Simulation summary

## Cu3K3P2 (R-3m, #166), temperature: 600, doping: 19
scattering in proportion to the density of states in r²SCAN results
n-type Seebeck coefficient S (10¹⁹ cm⁻³, 600 K, DOS-proportional scattering): -357 μV K⁻¹
Seebeck coefficient at 600 K and a hole concentration of 10¹⁹ cm⁻³ (scattering rate proportional to the DOS): 428 μV K⁻¹

## ScAgTe2 (R-3m, #166), temperature: 600, bands: hse06, doping: 19
Boltzmann transport with scattering in proportion to the density of states (r²SCAN's bands fitted to HSE06's, with spin-orbit coupling) results
n-type Seebeck coefficient S (10¹⁹ cm⁻³, 600 K, DOS-proportional scattering): -388 μV K⁻¹
Seebeck coefficient at 600 K and a hole concentration of 10¹⁹ cm⁻³ (scattering rate proportional to the DOS): 157 μV K⁻¹

## Rb3Au3P2 (R-3m), temperature: 600, doping: 19
scattering in proportion to the density of states in PBEsol results
n-type Seebeck coefficient S (10¹⁹ cm⁻³, 600 K, DOS-proportional scattering): -352 μV K⁻¹
Seebeck coefficient at 600 K and a hole concentration of 10¹⁹ cm⁻³ (scattering rate proportional to the DOS): 426 μV K⁻¹